AlTlF₆ (Fm3̄m) by DFT (r2SCAN) => density 4.64 g/cm^3, decomposition energy (negative if stable) 65 meV/atom, E_coh 4.22 eV atom⁻¹
Al₄BeTe₇ (P2₁) by G₀W₀@r2SCAN, before the exciton => one-shot GW bandgap before subtracting the exciton binding energy 2.49 eV